Simulation summary

| Formula | Space group | System | Method | Remark | Result | experiment |
|---|---|---|---|---|---|---|
| SnSSe | C2/m | - | PBEsol+D3 | doubtful | hole effective mass (harmonic mean over directions) 1.034 m_0 | - |
| Pb4HfZrSn2O12 | Amm2 | - | TPSS | - | average electron effective mass 0.34 m_0 | - |
| Sc4In3N7 | C2/m | S substituting for N (site 3 of 4), 1 in 14 | PBE | - | cell parameter a 10.44 Å; unit-cell parameter b 4.653 Å; lattice parameter c 7.368 Å; mean dopant–neighbour distance over the 6 closest atoms 2.525 Å; relative change in mean atomic volume 4.050 % | - |
| CdHgSSe | P3m1 | - | LDA | - | bulk modulus B 63 GPa | - |
| PdNi3Ge2Si2 | Pm | - | WC | - | mean density of states in a window of roughly ±0.4 eV centred on EF 0.318 states/eV per atom | - |
| cadmium aluminum oxide CdAl2O4 | I4_1/amd | Tl replacing Cd, 1 in 4 | r2SCAN+D3(BJ) | doubtful | net μ_spin per cell 0.375 μ_B; largest local magnetic moment (spin contribution) 0.101 μ_B | - |
| orthorhombic PtSi(010) surface | - | 9.1 Å film | PBEsol | doubtful: it includes the strain energy of another functional's geometry | surface formation energy 1.66 J/m² | - |
| θ-Al2O3(100) surface | - | 5.8 Å film | r2SCAN | - | surface formation energy 0.76 J/m² | Al2O3 (phase not stated): mean surface energy = 0.905 J/m² (face) |
| Zn3O2S(100) surface | Imm2 | 5.2 Å film | PBE | - | electron affinity (EA) 4.13 eV | - |
| willemite-II Si3N4 | - | - | PBEsol0 | - | calculated widest DOS gap near the Fermi level EF 6.066 eV; calculated occupied-unoccupied gap 6.066 eV | Si3N4 (amorphous): band gap = 5.0 eV (approximate value) |
| cuprite Cu2O | - | Pb replacing Cu, 1 in 16 | mBJ | - | calculated widest DOS gap near the Fermi level EF 0.842 eV; calculated occupied-unoccupied gap 0.000 eV | undoped Cu2O (cuprite, Pn-3m): band gap = 2.1 eV |
| Mo3SeS2Te3 | - | two-dimensional (2D) nanosheet | HSE06 | doubtful | valence band maximum below the vacuum level 5.84 eV | - |
| intermetallic Ti3Ag | Imm2 | - | PBE | - | ΔEf 0.08 eV/atom | - |
| rock-salt ZrN(110) surface | - | 11.4 Å film | PBE | - | mean density of states in a window of roughly ±0.2 eV centred on EF 0.425 states/eV per atom | - |
| tetragonal PbTiO3 | - | Ta replacing Ti, 25% Ta | PBE | doubtful | net μ_spin per cell 0.156 μ_B; largest local magnetic moment (spin contribution) 0.049 μ_B | - |
| lead zirconium niobium oxide Pb2ZrNbO6 | Fm-3m | - | MACE-MPA-0 (machine-learned potential) | - | Hill-averaged shear modulus GH 44.53 GPa; VRH Young's modulus 122.1 GPa; highest zone-center phonon frequency of the computed cell 672.5 cm^-1; ν_VRH 0.371; longitudinal sound velocity vl (polycrystalline) 5.192 km/s; vt (polycrystal) 2.353 km/s | - |